According to GGA-PBEsol, As2CrO6 (P-31m) (remark: doubtful) has a magnetic moment per atom of 0.4 μB per atom.
According to DFT-LDA, AgCrSTe (Cm) has a magnetic moment per atom of 0.7 μB per atom.
According to vdW-DF2, a (100)-oriented Cu2Sb-type MnAlGe surface (P4/nmm) (7.8 Å film) has a magnetic moment per atom of 0.8 μB per atom.
According to PBEsol+U, HfZrVTiO8 (Cmm2) has a magnetic moment per atom of 0.1 μB per atom.
According to WC, FePt4Co3 (P-4m2) has a magnetic moment per atom of 1.2 μB per atom.
At the AM05 level, CsKMnH6 (F-43m) shows a magnetic moment per atom of 0.3 μB per atom.
At the GGA-PBEsol level, Co3Cu (Pm-3m) shows a magnetic moment per atom of 1.3 μB per atom.
According to GGA-PBEsol, a (110)-oriented Co surface (Fm-3m) (3.7 Å film) has a magnetic moment per atom of 1.8 μB per atom.
At the GGA-PBEsol level, the (110) surface of CoNiCu2 (Pmmm) (6.1 Å film) shows a magnetic moment per atom of 0.5 μB per atom.
At the optB86b-vdW level, a (110)-oriented FeCo2NiB2 surface (Fmm2) (7.2 Å film) shows a magnetic moment per atom of 0.7 μB per atom.
At the GGA-PBEsol level, a (11-20)-oriented CoAg surface (P-6m2) (8.0 Å film) shows a magnetic moment per atom of 0.8 μB per atom.
According to GGA-PBEsol, a (110)-oriented Fe2PtPd surface (Pmmm) (8.7 Å film) has a magnetic moment per atom of 1.7 μB per atom.